Task: estimate the r2SCAN result for inverse spinel Fe2CuO4 (space group Imma).
Answer: net magnetic moment 0.14 μB per atom
Experiment gives Fe2CuO4 (inverse spinel, Fd-3m) a saturation moment per atom of 0.186 μB.

Task: estimate the revTPSS result for Cr3B4 (space group Immm).
Answer: net magnetic moment 0.00 μB per atom

Task: estimate the OFR2 result for spinel Cr2HgS4.
Answer: net magnetic moment 0.86 μB per atom
In the lab, it shows a saturation moment per atom of 0.764 μB (spinel).

Q: What does PBE give for RbCoF3 (space group Pm-3m) (remark: in its own antiferromagnetic order)?
A: The net magnetic moment is 0.00 μB per atom.